With transition-state theory on rev-vdW-DF2//r2SCAN+rVV10, we obtain for the reaction [O]* + Ru(tmm)(CO)3 → [O]Ru(tmm)(CO)2* + CO (Ru(tmm)(CO)3 = tricarbonyl(trimethylenemethane)ruthenium) at a full inhibitor layer of acetic acid (bound by AcOH → C2H3O* + O* + ½ H2; 3.9 per nm²), less one molecule per cell, on Mo (110), bare (1.54 nm² surface unit cell, gas-phase pressure of 10 Pa) (remark: not checked against measurements; with estimated vibrations) a log10 of the first-order rate constant for desorption of the gaseous product in s⁻¹ at 250 °C of -0.9.